DFT results

We ran HSE06-D3(BJ)//r2SCAN+rVV10 with a ωB97M-V cluster correction on the etch step (*O)3SiF + PF5(g) → (*O)2SiF2 + *OPF4 (PF5 breaking the Si-O back bond) on OH-terminated amorphous SiO2 (4.1 OH nm⁻²) (at the Si atom initially bonded to one F (1.56 Å) and three O (1.61, 1.62, 1.63 Å), 1.61 Å bond cleaved, 1.45 nm² surface cell) (remark: r2SCAN+rVV10 missed its lab check on barriers; one patch of a glass that a learned potential made; one site of one small amorphous model; the surface is metastable, as it has a lower form) and found that its activation barrier (from the adsorbed state) is 1.29 eV, its transition-state energy (relative to the separated reactants) is 0.59 eV, its reverse barrier is 0.74 eV and its overall barrier (largest rise from any state to a later one) is 1.29 eV.

We ran rev-vdW-DF2//r2SCAN+rVV10 on the etch step (*Si)2(*SiH)SiH + Br2(g) → (*Si)2SiHBr + *SiHBr (Br2 breaking the Si-Si dimer bond) on Si(100)-(2×1):H with one H on each dimer atom (surface unit cell of 1.18 nm²) (remark: r2SCAN+rVV10 missed its lab check on barriers; a lower path may exist) and found that its activation barrier (from the adsorbed state) is 0.36 eV, its transition-state energy (relative to the separated reactants) is -0.03 eV, its reverse barrier is 2.41 eV and its overall barrier (largest rise from any state to a later one) is 0.36 eV.